formula; space group; functional; formation energy referenced to the P3m1 phases of KNaCd2BiSb and KNaZn2BiSb [meV atom⁻¹]
K2Na2ZnCd3Bi2Sb2; Cm; r²SCAN; 6.868